DFT results

Task: estimate the DFT-PBEsol result for Ir4PtAl5 in P4/mmm.
Answer: electronic density of states near the Fermi level (within about 0.2 eV) 0.200 states/eV per atom, G_Hill 97.41 GPa, Hill-averaged Young's modulus 256.6 GPa, C11 405.3 GPa, C12 117.8 GPa and C13 202.1 GPa

Task: estimate the LDA (VWN) result for LaAgMgIn4 in P4/mmm.
Answer: electronic density of states near the Fermi level (within about 0.2 eV) 0.474 states/eV per atom

Q: What does DFT (LDA) give for MgRh5 in P-62m (+2% isotropic strain within the (0001) plane)?
A: The electronic density of states near the Fermi level (within about 0.2 eV) is 1.178 states/eV per atom, the strain energy E_s is 13.28 meV per atom and the mean in-plane stress σ_∥ (positive = tensile) is 7.790 GPa.

Task: estimate the DFT (LDA) result for MgSnTe2 in R-3m.
Answer: electronic density of states near the Fermi level (within about 0.2 eV) 0.039 states/eV per atom

Task: estimate the DFT-r2SCAN result for Cd3Sn2Se4Te in R3m.
Answer: electronic density of states near the Fermi level (within about 0.2 eV) 0.083 states/eV per atom

Q: What does rVV10 give for tin monotelluride in Pnma (-3% isotropic strain within the (100) plane)?
A: The electronic density of states near the Fermi level (within about 0.2 eV) is 0.064 states/eV per atom, the strain energy E_s is 15.67 meV per atom and the mean in-plane stress σ_∥ (positive = tensile) is -2.586 GPa.

Q: What does BLYP give for ScTiAu4Al2 in P4/mmm?
A: The electronic density of states near the Fermi level (within about 0.2 eV) is 0.386 states/eV per atom.

Q: What does DFT-HSE06 give for Nb4CN3 in Pmm2?
A: The electronic density of states near the Fermi level (within about 0.2 eV) is 0.349 states/eV per atom.